Simulation summary

[DFT (r2SCAN)] 4H-SiC [P63mc], Sb migration by the interstitial mechanism, path: the lowest for long-range travel within one plane, charge +3 (remark: a rival form or path lies close; not checked against measurements): migration volume (positive if pressure raises the barrier) = 2.1 Å³, slope of the migration barrier with tensile biaxial strain in the (001) plane = -113 meV/%, slope of the migration barrier with tensile strain under uniaxial stress along [100] (minimum over orientations) = -93 meV/%, slope of the migration barrier with tensile strain under uniaxial stress along [100] (maximum over orientations) = 50 meV/%
[DFT (r2SCAN)] Si, cobalt hopping between interstitial positions, path: the lowest for long-range travel, charge +1 (remark: this method missed its lab check): migration volume (positive if pressure raises the barrier) = 4.3 Å³, slope of the migration barrier with tensile biaxial strain in the (001) plane (minimum over orientations) = -47 meV/%, slope of the migration barrier with tensile biaxial strain in the (001) plane (maximum over orientations) = -21 meV/%, slope of the migration barrier with tensile strain under uniaxial stress along [110] (minimum over orientations) = -31 meV/%, slope of the migration barrier with tensile strain under uniaxial stress along [110] (maximum over orientations) = -10 meV/%
[DFT (PBEsol)] rutile GeO2 [No. 136], chlorine hopping between interstitial positions, path: the lowest for long-range travel along one line, charge +1 (remark: a rival form or path lies close; not checked against measurements): migration volume (positive if pressure raises the barrier) = -2.9 Å³, slope of the migration barrier with tensile biaxial strain in the (001) plane = 120 meV/%, slope of the migration barrier with tensile strain under uniaxial stress along [100] (minimum over orientations) = -9 meV/%, slope of the migration barrier with tensile strain under uniaxial stress along [100] (maximum over orientations) = 68 meV/%
[DFT (r2SCAN)] monoclinic HfO2, gold hopping between interstitial positions, path: the lowest for long-range travel, charge +3 (remark: a rival form or path lies close; not checked against measurements): migration volume (positive if pressure raises the barrier) = 5.3 Å³, slope of the migration barrier with tensile biaxial strain in the (001) plane = -60 meV/%, slope of the migration barrier with tensile strain under uniaxial stress along [100] = 97 meV/%
[DFT (PBEsol)] cubic diamond (C), sulfur hopping between interstitial positions, path: the lowest for long-range travel, charge 0 (remark: the same calculation in r2SCAN missed its lab check): migration volume (positive if pressure raises the barrier) = 1.2 Å³, slope of the migration barrier with tensile biaxial strain in the (001) plane (minimum over orientations) = -89 meV/%, slope of the migration barrier with tensile biaxial strain in the (001) plane (maximum over orientations) = -41 meV/%, slope of the migration barrier with tensile strain under uniaxial stress along [110] (minimum over orientations) = -237 meV/%, slope of the migration barrier with tensile strain under uniaxial stress along [110] (maximum over orientations) = 197 meV/%